Computed values

crystal; space group; method; S_undoped(900 K) with DOS scattering [μV/K]
Al5P3S3; Pmm2; r2SCAN + spin-orbit coupling; -985